Calculated properties

## cubic Ta2WFe (#225)
r²SCAN results
permittivity at 633 nm (ε1): 9.1
permittivity at 633 nm (ε2): 42

## tetragonal Nb5W3 (#123)
r²SCAN results
plasma frequency: 7.00 eV
rms Fermi velocity: 6.05 ×10⁵ m/s
resistivity times mean free path: 6.82 ×10⁻¹⁶ Ω m²
lowest plasma frequency: 5.73 eV
highest plasma frequency: 7.56 eV
resistivity times mean free path along best axis: 5.76 ×10⁻¹⁶ Ω m²